Simulation summary

LAK on r2SCAN geometries predicts that the F-43m ZnSe host with bromine incorporated at 1.56% of the selenium lattice positions (3.4×10²⁰ cm⁻³) (periodic charge-neutral doping, pristine r2SCAN lattice constants, SOC not included) (remark: not checked against measurements) has a number of delocalised electrons contributed per dopant of 1.
r2SCAN+rVV10 gives one Se atom + pristine 1L-MoS₂ (1H phase, no substrate) (at the point of landing) a highest harmonic vibrational frequency of the guest (sheet fixed) of 255 1/cm.